DFT results

SbTeAt in P3m1
functional: r2SCAN+rVV10
electron occupation of the 5s subshell per antimony atom: 2.0
centre of gravity of the occupied Sb 5s states with respect to the top of the valence band: -8.79 eV
electron occupation of the 5p subshell per antimony atom: 2.7
centre of gravity of the occupied Sb 5p states with respect to the top of the valence band: -3.76 eV
electron occupation of the 5s subshell per tellurium atom: 1.9
centre of gravity of the occupied Te 5s states with respect to the top of the valence band: -11.10 eV

orthorhombic CaYCuTe2S in Cmcm
functional: r2SCAN
electron occupation of the 4d subshell per yttrium atom: 2.0
electron occupation of the 3d subshell per copper atom: 9.8
centre of gravity of the occupied Cu 3d states with respect to the top of the valence band: -2.29 eV
electron occupation of the 5s subshell per tellurium atom: 1.8
centre of gravity of the occupied Te 5s states with respect to the top of the valence band: -11.00 eV
electron occupation of the 5p subshell per tellurium atom: 4.9

triclinic Bi25TiO39 in P1
functional: r2SCAN+U
electron occupation of the 2p subshell per oxygen atom: 4.8
band center ε_2p − EF of occupied O states: -5.18 eV

CsNa3Pb4Br12 in Im-3
functional: r2SCAN+rVV10
electron occupation of the 5p subshell per cesium atom: 6.0
centre of gravity of the occupied Cs 5p states with respect to the top of the valence band: -7.72 eV
electron occupation of the 6s subshell per lead atom: 2.0
centre of gravity of the occupied Pb 6s states with respect to the top of the valence band: -6.93 eV
electron occupation of the 6p subshell per lead atom: 1.4
electron occupation of the 4p subshell per bromine atom: 5.5

Ti2VO3(PO4) in P1
functional: r2SCAN+U
electron occupation of the 3d subshell per titanium atom: 2.0
centre of gravity of the occupied Ti 3d states with respect to the top of the valence band: -4.62 eV
electron occupation of the 3d subshell per vanadium atom: 3.4
centre of gravity of the occupied V 3d states with respect to the top of the valence band: -1.09 eV
electron occupation of the 3p subshell per phosphorus atom: 1.0
centre of gravity of the occupied P 3p states with respect to the top of the valence band: -8.32 eV

cubic Pt6In2B in Fm-3m
functional: r2SCAN
electron occupation of the 2p subshell per boron atom: 2.5
band center ε_2p − EF of occupied B states: -6.50 eV

EuPt4Ge12 in Im-3
functional: r2SCAN
electron occupation of the 4s subshell per germanium atom: 1.5
band center ε_4s − EF of occupied Ge states: -8.23 eV
electron occupation of the 4p subshell per germanium atom: 2.6
band center ε_4p − EF of occupied Ge states: -3.23 eV

monoclinic YFe3Al9 in C2/m
functional: r2SCAN
electron occupation of the 4d subshell per yttrium atom: 2.4
band center ε_4d − EF of occupied Y states: -2.58 eV
electron occupation of the 3d subshell per iron atom: 7.0
band center ε_3d − EF of occupied Fe states: -2.18 eV
electron occupation of the 3p subshell per aluminum atom: 2.2
band center ε_3p − EF of occupied Al states: -3.99 eV